crystal	symmetry	method	remark	result
ThTcB₄	Cmmm	DFT-r2SCAN	-	shear modulus 189.4 GPa; Young's modulus 448 GPa
Ag₃Cr₂F₁₂	P3̄	r2SCAN+U	-	formation energy -2.10 eV/atom
Na₃FeOCl₄	P2₁/m	r2SCAN+U	-	formation energy -1.78 eV/atom
Tm₂ZnIn	Fm3̄m	DFT-r2SCAN	-	density 9.22 g/cm³; states at Fermi level 0.65 per eV per atom
Lu₂MgO₄	Fd3̄m	DFT-r2SCAN	-	density 7.70 g/cm³; energy above competing phases 135 meV/atom; cohesive energy 6.58 eV/atom
RbTl₃S₄	P4/mcc	r2SCAN+rVV10	-	bulk modulus 30 GPa
K₃Ag₃F₁₃	P1̄	DFT-r2SCAN	the magnetic order is undecided	net magnetic moment 0.05 μB/atom
K3SiCl6	P-1	DFT-HSE06	-	theoretical least direct gap 5.43 eV
alpha-ZrNI	-	DFT-r2SCAN	-	volume 25.3 Å³/atom
NaAgMnTe2	Fdd2	r2SCANh	-	net magnetic moment 0.00 μB/atom
AlNbMoO₇	R3	DFT-r2SCAN	-	volume 19.2 Å³/atom
KHf₃O₅N	Pmc2₁	DFT-PBE	-	formation energy -2.77 eV/atom